At the r2SCAN level, La$_{2}$ScAg$_{3}$ (space group No. 123) shows a hyperbolic bandwidth of 0.00 eV and an avg. Im ε$_{inter}$ for λ from 800 to 2500 nm of 31.
At the r2SCAN level, SrPt$_{3}$ (space group No. 166) shows a compression modulus of 150 GPa.
According to r2SCAN, Y$_{3}$Si$_{5}$ (space group No. 43) has a Si–Si nearest-neighbor distance of 2.37 Å and a nearest-neighbour bond length d(Y–Si) of 2.93 Å.
According to HSE06, Mg3SeO6 (space group R-3) has a computed minimum direct band gap of 4.89 eV and a computed band gap with SOC of 4.61 eV.